Simulation summary

Compound  Symmetry  Case  Theory  Calculated band gap [eV]  experiment
aluminum niobate  C2/c  -  HSE06  4.31  -
Ti2ZrMoSe7Te  Pm  -  HSE06  0.00  -
InGa3N3As(0 1 0) surface  Cm  t_film = 5.2 Å  PBEsol  0.58  -
Cu3AsSe4(0 1 0) surface  Pmn21  t_film = 13.4 Å  PBEsol  0.00  bulk Cu3AsSe4 (I-42m): band gap 0.88 eV (298 K)
Mg2BN2Br(0 1 0) surface  C2/c  t_film = 9.9 Å  LAK  2.74  -
La2Y3(11-20) surface  R-3m  t_film = 5.4 Å  HSE12  0.00  -
Tl4InBr5(1 0 0) surface  I4/m  t_film = 5.2 Å  GW (G0W0@r2SCAN)  4.95  -
Ga3Al2N2Sb3  Cm  -  HSE06  0.00  -
YScGa  -  (100) film, about 8 Å thick (on the ordered crystal's own axes), with Cd for the outermost Ga  HSEsol  0.00  -
Nb2Rh5Pt5(1 0 0) surface  C2/m  t_film = 10.4 Å  r2SCAN  0.00  -
Hf3Fe2In  P4/mmm  -  HSE06  0.00  -
W3RuIr2(1 0 1) surface  P4/mmm  t_film = 5.4 Å  HSE06  0.00  -
Hf3Ir3GaGe2  P-62m  (10-10) surface, 22.5 Å film  HSEsol  0.00  -
ordered ReSe0.5Te1.5  P-1  -  HSE06+D3  0.91  -
Co8Cu(0 0 1) surface  I4/mmm  t_film = 5.2 Å  r2SCAN  0.00  -
boron monoselenide  R3m  -  TASK  2.67  -
Ba2Cu2O3(1 0 0) surface  C2/m  t_film = 12.9 Å  SG4  1.71  -
LiO2  Pa-3  (001) surface, 9.6 Å film  HISS  2.28  -
Na3AuO2(1 0 0) surface  P42/mnm  t_film = 14.5 Å  r2SCAN+D3(BJ)-ATM  1.76  -
W2Mo2NbCrC6  Cm  -  HSE06  0.00  -
bcc Fe  Im-3m  (110) surface, 7.9 Å film  PBEsol  0.00  bulk Fe (Im-3m): band gap 0 eV (a metal, no gap)
La2WMoC3(0 1 0) surface  Cm  t_film = 8.5 Å  rev-vdW-DF2  0.00  -
Fe3Pt2Ni  P4/mmm  -  PBEsol+DMFT  0.00  -
L21 Zr2TiAl  -  -  r2SCAN+D3(BJ)-ATM  0.00  -
Au2Cu(0 0 1) surface  I4/mmm  t_film = 17.2 Å  HSEsol+SOC  0.00  -
SrVZnF6(11-20) surface  P312  t_film = 5.4 Å  HSE06  2.75  -
Nb2Cu3Al(10-10) surface  P63/mmc  t_film = 12.8 Å  HSE06  0.00  -
Ta4WRu  -  (110)-oriented film, thickness of about 9 Å, with substitution of the outermost Ru by Os  PBEsol  0.00  -
Ag3AsS4  I-42m  (100) surface, 11.3 Å film  optPBE-vdW  1.07  -
TiFeP  Pnma  -  optB88-vdW  0.00  -
Cs2LiFeCl6  -  (110)-oriented film, thickness of about 14 Å, with substitution of the outermost Cl by F  PBEsol+DMFT  4.58  -
half-Heusler MnPtSn  F-43m  -  WC  0.00  -